| crystal | symmetry | case | method | remark | result | experiment |
|---|---|---|---|---|---|---|
| MoAl3 | Fmmm | - | HSE | - | theoretical band gap 0.00 eV | MoAl3 (phase not stated): band gap = 0 eV (metallic, no gap) |
| C | R-3m | +3.6% uniaxial strain along [0001], other dimensions held | r2SCAN+rVV10 | doubtful: the k-mesh, or the interpolation on it, may be too coarse; without LO-TO splitting | top optical phonon 1612 cm-1 | unstrained C (diamond, Fd-3m): highest zone-centre phonon = 1332 cm⁻¹ (single crystal, Raman) |